ωB97M-V/C-PCM//B3LYP-D4 predicts that the aqueous cleavage of the Si-O bond of SiF3-OSi(CH3)3 (a cluster model of a silylated oxide or low-k film) by HF (3 further explicit waters, etchant at 1 mol/L, associative path) (remark: this method missed its lab check) has a Gibbs free energy change from the separated reactants to the product complex at 25 °C of 29.9 kJ mol⁻¹.

ωB97M-V/SMD//B3LYP-D4 predicts that the Si-N bond-breaking reaction in wet etching of silicon nitride (modeled as a SiF3-NHSiH3 cluster) by aqueous OH⁻ with N(CH3)4⁺ (extra explicit H2O: 3, etchant: 1 mol/L, preassociated, mechanism: associative) (remark: this method missed its lab check) has a Gibbs free energy change from the separated reactants to the product complex at 25 °C of -102.8 kJ mol⁻¹.

ωB97M-V/C-PCM//B3LYP-D4 predicts that the wet-etch step in which aqueous OH⁻ cleaves the Ge-H bond of the Ge cluster model Ge(GeH3)(OH)2-H (1 M etchant, 3 more waters treated explicitly, associative channel) (remark: this method missed its lab check) has a Gibbs free energy change from the separated reactants to the product complex at 25 °C of -15.8 kJ mol⁻¹.

LC-ωPBE-D3(BJ)/SMD//B3LYP-D4 gives the aqueous cleavage of the Si-Si bond of Si(SiH3)2(OH)-SiH3 (a cluster model of silicon) by OH⁻ with N(CH3)4⁺ (3 further explicit waters, etchant at 1 mol/L, its parts already together, associative path) (remark: this method missed its lab check) a Gibbs free energy change from the separated reactants to the product complex at 25 °C of -85.4 kJ mol⁻¹.

r2SCAN-D4/SMD//B3LYP-D4 gives the aqueous cleavage of the Sn-O bond of Sn(OH)3-OZn(OH)(H2O)2 (a cluster model of an oxide of In, Ga, Zn or Sn, such as IGZO or ITO) by HF (3 further explicit waters, etchant at 1 mol/L, a path on which the metal first binds the new group) (remark: this method missed its lab check; includes the metal's uptake of water; the metal may hold too few waters; forms with a further bridge, which can be much lower, were left out) a Gibbs free energy change from the separated reactants to the product complex at 25 °C of -96.8 kJ mol⁻¹.

r2SCAN-D4/SMD//B3LYP-D4 predicts that neutral Si–N bond hydrolysis in Si(NH2)3–NHBH2 (SiBN cluster model) in water (pure water, 3 explicit water molecules added, via the associative pathway) (remark: this method missed its lab check) has a Gibbs free energy change from the separated reactants to the product complex at 25 °C of -76.9 kJ mol⁻¹.

r2SCAN-D4/SMD//B3LYP-D4 predicts that the aqueous cleavage of the Si-Si bond of Si(SiH3)2(OH)-SiH3 (a cluster model of silicon) by OH⁻ (3 further explicit waters, etchant at 1 mol/L, associative path) (remark: this method missed its lab check) has a Gibbs free energy change from the separated reactants to the product complex at 25 °C of -90.8 kJ mol⁻¹.

ωB97M-V/C-PCM//B3LYP-D4 gives the rupture of the Hf–N bond of Hf(OH)3-NH2 (a molecular model of the oxidised surface of hafnium nitride) by the HF2⁻ anion in water (microsolvated by 3 extra waters, 1 mol/L etchant, metal binds the entering ligand first) (remark: this method missed its lab check; includes the metal's uptake of water; the metal may hold too few waters) a Gibbs free energy change from the separated reactants to the product complex at 25 °C of -226.3 kJ mol⁻¹.

r2SCAN-D4/SMD//B3LYP-D4 gives the attack of H3PO4(aq) that breaks the Si–N bond of Si(NH2)(OH)2-N(SiH3)2 (a cluster representing silicon nitride) (1 M etchant, 3 more waters treated explicitly, associative channel) (remark: this method missed its lab check) a Gibbs free energy change from the separated reactants to the product complex at 25 °C of -31.4 kJ mol⁻¹.

r2SCAN-D4/SMD//B3LYP-D4 gives the cleavage of the Ti–O bond by aqueous HF2⁻ in the Ti(OH)2F-OTi(OH)3 cluster model of TiO2 (microsolvated by 3 extra waters, 1 mol/L etchant, metal binds the entering ligand first) (remark: this method missed its lab check; includes the metal's uptake of water; the metal may hold too few waters; forms with a further bridge, which can be much lower, were left out) a Gibbs free energy change from the separated reactants to the product complex at 25 °C of -52.7 kJ mol⁻¹.

ωB97M-V/SMD//B3LYP-D4 gives the aqueous-phase water attack that cleaves the Si-C bond of a low-k carbon-doped oxide model (the SiF3-CH3 cluster) (pure water, 2 explicit water molecules added, via the associative pathway) (remark: this method missed its lab check) a Gibbs free energy change from the separated reactants to the product complex at 25 °C of -60.6 kJ mol⁻¹.

ωB97M-V/SMD//B3LYP-D4 gives the H3PO4-facilitated splitting of the Si–N linkage of Si(NHSiH3)2(NH2)-NHSiH3 (a molecular model of silicon nitride) by water in aqueous media (1 M etchant, 3 more waters treated explicitly, associative channel) (remark: this method missed its lab check) a Gibbs free energy change from the separated reactants to the product complex at 25 °C of -32.9 kJ mol⁻¹.

PBE0-D3(BJ)/SMD//B3LYP-D4 gives the rupture of the Si–N linkage upon OH⁻ attack on Si(NH2)F2–NH2 (a molecular model of silicon nitride) in aqueous media (1 M etchant, 3 more waters treated explicitly, associative channel) (remark: this method missed its lab check) a Gibbs free energy change from the separated reactants to the product complex at 25 °C of -72.1 kJ mol⁻¹.

PBE0-D3(BJ)/SMD//B3LYP-D4 gives the aqueous cleavage of the Si-N bond of Si(NHSiH3)2(OH)-NHSiH3 (a cluster model of silicon nitride) by HF2⁻ (3 further explicit waters, etchant at 1 mol/L, associative path) (remark: this method missed its lab check) a Gibbs free energy change from the separated reactants to the product complex at 25 °C of -24.9 kJ mol⁻¹.

r2SCAN-D4/SMD//B3LYP-D4 predicts that the H3PO4-facilitated splitting of the Si–N linkage of Si(NH2)3-NHSi(OH)3 (a molecular model of silicon nitride) by water in aqueous media (1 M etchant, 3 more waters treated explicitly, associative channel) (remark: this method missed its lab check) has a Gibbs free energy change from the separated reactants to the product complex at 25 °C of -121.8 kJ mol⁻¹.

DLPNO-CCSD(T)/CBS//B3LYP-D4 plus ωB97M-V/SMD solvation gives the aqueous scission of the silicon–oxygen bond in Si(OH)F2-OSiH3 (a molecular model for SiO2) by HF in the presence of H3O⁺ (extra explicit H2O: 3, etchant: 1 mol/L, preassociated, mechanism: associative) (remark: this method missed its lab check) a Gibbs free energy change from the separated reactants to the product complex at 25 °C of 25.5 kJ mol⁻¹.